Formula	Space group	Method	ΔEf [eV atom⁻¹]
triclinic C8H3Br2NO2	No. 2	r2SCAN+rVV10	-0.19
trigonal U2ThK3O9	No. 156	r2SCAN+U	-3.18
LaSbTe	Pnma	r2SCAN+rVV10	-1.47
rhombohedral U3CdNa4N8	No. 166	r2SCAN	-0.96